Mo3Co3Pt2 (space group #25) was studied in AM05+SOC, where its net magnetization equals 0.6 Bohr magnetons per atom.
Within HSE06, Sr2Ca4SeTe5 (space group #12) (uniaxial strain ε = +2% along [010]) (remark: doubtful) is found to have an electron effective mass of 0.35 m₀.
Mg4Sc2N (space group #139) was studied in TM, where its density of electronic states g(E) within roughly 0.2 eV on either side of the Fermi level equals 0.992 states/eV per atom.
Within PBEsol, NaYbSe2 (space group #194) (remark: 4f levels left out) is found to have a calculated minimum direct energy gap of 2.437 eV.
In2B2N3As (space group #44) was studied in r2SCAN+rVV10, where its ΔHf equals 0.0 eV atom⁻¹.
Co2NiIr2Al5 (space group P1) (Cm order) was studied in HSE06, where its density of electronic states g(E) within roughly 0.4 eV on either side of the Fermi level equals 0.225 states/eV per atom, its spin polarisation near the Fermi level equals 20.15 % and its max. atomic spin moment ms equals 1.425 Bohr magnetons.
Hg8SeS3Te4 (space group #5) was studied in r2SCAN-L, where its calculated VBM–CBM gap equals 0.0 eV.
SrCu2GeTe4 (space group #121) was studied in PBEsol, where its elastic stiffness c44 equals 2.31 GPa and its ν (Hill average) equals 0.418.
PuIn2 (space group #65) (+0.75% equibiaxial strain in (100)) was studied in optB86b-vdW (remark: not the ground state), where its net magnetization equals 0.0 Bohr magnetons per atom.
Within MACE-MPA-0 (machine-learned potential), BaSrSnO4 (space group #63) is found to have a lowest q = 0 optical phonon frequency ν_opt (minus sign if imaginary) of -76.28 cm-1.
Within LDA, LiNbIrAl (space group #215) is found to have a calculated VBM–CBM gap of 0.0 eV.
Within SevenNet-0 (machine-learned potential), V4Os3Co (space group #123) is found to have a Voigt–Reuss–Hill shear modulus of 46.84 GPa, an E_VRH of 132.8 GPa, an elastic stiffness c11 of 331.1 GPa, an elastic stiffness c12 of 248.8 GPa, an elastic stiffness c13 of 248.8 GPa and an elastic stiffness c33 of 273.3 GPa.